crystal  functional  remark  result  measured
Si(100) with a TiSi₂ overlayer, with B segregation  r2SCAN with HSE06 band edges  this method failed its lab check  barrier height ΦBn 0.60 eV; barrier height ΦBp 0.52 eV  -
Fm-3m YH2(111) on C2/c Ta2O5(100)  r2SCAN+rVV10  this method failed a lab check: work of separation  work of separation 1.28 J m⁻²  -
amorphous ZrO₂–crystalline Cr₃Hf interface, interfacial oxygen 4.5 nm⁻²  r2SCAN with HSE06 band edges  a learned potential made the glass; doubtful  barrier height ΦBp 4.175 eV  -
amorphous SiO2/largely crystalline HfO2 with an oxide layer of 75% Sc and 25% Ag  r2SCAN with HSE06's opening  a learned potential made the glass  calculated band gap Eg of the slab 4.334 eV  -
CaF₂(110)/Ti(0001) interface  r2SCAN+rVV10  -  equilibrium interface separation deq 2.21 angstrom  -
NbAu₂(112̄0)/Cu₂CdSiTe₄(001)  r2SCAN+rVV10  -  shortest interatomic distance across the interface 2.50 angstrom; interfacial dipole energy 0.74 eV  -
NdTe(100)/AlTaO₄(001)  r2SCAN+rVV10 with HSE06 band edges  this method failed a lab check: a barrier's change between two metals on one substrate; 4f levels left out  barrier height ΦBn 0.23 eV; barrier height ΦBp 4.75 eV  -
Fm-3m TiN(100) on R-3m Sb2Te3(0001)  r2SCAN+rVV10  -  shortest interatomic distance across the interface 3.06 angstrom; interfacial dipole energy -1.31 eV  -
amorphous HfO₂–LuTi interface  r2SCAN  a learned potential made the glass  separated-electrode WF 3.117 eV; unrelaxed work of separation 4.276 J m⁻²  -
BeSiN₂(010)/PbBr₂(100) interface  r2SCAN+rVV10 with HSE06 band edges  -  barrier height for holes going from BeSiN₂ to PbBr₂ -0.20 eV  -
AlInAs₂(112) [zincblende (110)]/MgSiN₂(100)  r2SCAN+rVV10  -  work of separation 1.28 J m⁻²; shortest interatomic distance across the interface 1.85 angstrom; interfacial dipole energy 0.96 eV  -
CeO₂(111)/cubic C(111)  r2SCAN+rVV10  -  shortest interatomic distance across the interface 1.42 angstrom  -
Ra(100)/SiO₂(001) [P4₁2₁2]  r2SCAN+rVV10  -  shortest interatomic distance across the interface 2.66 angstrom; interfacial dipole energy -2.14 eV  -
2D heterostructure InSe/SnS₂  r2SCAN+rVV10 with HSE06 band edges  this method failed a lab check: barrier for holes  barrier height for holes going from SnS₂ to InSe -0.906 eV  -
amorphous ZrO₂–PbTc interface  r2SCAN  a learned potential made the glass; this method failed a lab check: effective work function on HfO₂  EWF 4.070 eV  -
tetragonal YSi₂(001)/Ag₂ZnSnS₄(001)  r2SCAN+rVV10  -  shortest interatomic distance across the interface 2.47 angstrom; interfacial dipole energy -0.33 eV  -
ZnWO₄(010)/Ir(001) interface  r2SCAN+rVV10 with HSE06 band edges  -  barrier height ΦBn 0.86 eV  -
corundum-structured In₂O₃(011̄2)/Cu(111) interface  r2SCAN+rVV10  -  equilibrium interface separation deq 1.83 angstrom  -
diamond(100) with an YC₂ overlayer  r2SCAN with HSE06 band edges  this method failed its lab check  barrier height ΦBn 4.83 eV; barrier height ΦBp 0.47 eV  -
HoAs(100)/AlGa₃N₄(010) [wurtzite (11-20)]  r2SCAN+rVV10  this method failed a lab check: work of separation  work of separation 0.88 J m⁻²  -
InTaO₄(110)/GaSb(110) interface  r2SCAN+rVV10 with HSE06 band edges  -  barrier height for holes going from InTaO₄ to GaSb -3.42 eV; barrier height for electrons going from GaSb to InTaO₄ 1.32 eV  -
P63/mmc Nb4AlC3(0001) on P-3m1 Mg3Sb2(10-11)  r2SCAN+rVV10  this method failed a lab check: work of separation  work of separation 2.12 J m⁻²  -
P3221 SiO2(10-10) on F-43m SiC(110)  r2SCAN+rVV10 with HSE06 band edges  -  barrier height for holes going from SiO₂ to SiC -2.60 eV; barrier height for electrons going from SiC to SiO₂ 3.04 eV  the interface of SiO2 with SiC (3C): conduction band offset 3.6 eV (SiO2's edge is the higher); the interface of SiO2 with SiC (6H): valence band offset 2.9 eV (SiC's edge is the higher)
R-3m HgIn(01-12) on Fd-3m SrPd2(111)  r2SCAN+rVV10  -  work of separation 2.06 J m⁻²; shortest interatomic distance across the interface 2.65 angstrom; interfacial contact potential 1.17 eV  -
2D heterostructure MoTeSe/GaS  r2SCAN+rVV10  -  binding energy per unit area 14.74 meV Å⁻²; interface spacing 3.518 angstrom; interface dipole potential step 0.064 eV  -
Ta₂C(011̄1)/Os(0001) interface  r2SCAN+rVV10  -  work of separation 4.78 J m⁻²; work of adhesion (capped at twice the metal surface energy) 4.78 J m⁻²; angle of contact 72 °; equilibrium interface separation deq 2.22 angstrom  -
SrHfO₃(001)/Rh(111) interface  r2SCAN+rVV10  -  equilibrium interface separation deq 1.73 angstrom  -
F-43m ErAuSn(100) on P41212 TeO2(101)  r2SCAN+rVV10  -  work of separation 1.77 J m⁻²; shortest interatomic distance across the interface 2.03 angstrom; interfacial dipole energy -1.04 eV  -
bilayer PdSeS  r2SCAN+rVV10  -  out-of-plane interlayer stiffness 77.5 GPa/nm; shear stiffness 22.6 GPa/nm; interlayer gap between outermost atomic planes 2.393 angstrom  -
PtIn2 on AlSb(001)  r2SCAN with HSE06 band edges  this method failed its lab check  barrier height ΦBn 0.58 eV; barrier height ΦBp 0.99 eV  -
ML MoSSe (S side down)/Ni(111) interface  r2SCAN+rVV10  -  unrelaxed work of separation W_sep 1.475 J m⁻²; interfacial separation d_int 2.034 angstrom; contact work function 4.993 eV; ΔE_vac on adding the sheet -0.675 eV  -
AlSb(001) with a Ta₅As₄ overlayer  r2SCAN with HSE06 band edges  this method failed its lab check  barrier height ΦBn 0.96 eV; barrier height ΦBp 0.61 eV  -